Computed values

[r2SCAN+rVV10] bare Si(001)-2×1 surface, reaction N (adatom) + Si (top layer) → N (top layer) + Si (adatom) (incorporation of an adatom), 2.36 nm² cell (remark: not checked against measurements): incorporation energy (negative if favourable) = -0.40 eV